First-principles data

formula	case	theory	remark	isotropic hyperfine coupling constant of ¹⁷⁷Hf [MHz]	¹⁷⁷Hf anisotropic hyperfine parameter b (A∥ = a + 2b) [MHz]
monoclinic HfO2	S_O–Nb_Hf, charge -1, spin 1, on the O site with 3 Hf at a mean 2.08 Å, about C1 symmetry, nucleus: Hf with 6 O at 2.03 to 2.26 Å and 1 S at 2.53 Å, 3.48 Å from the atom with the most spin	DD-PBE0 on HSE06 geometries	hardly checked against measurements for such a metal; the isotropic part lacks core polarization	14.0	0.43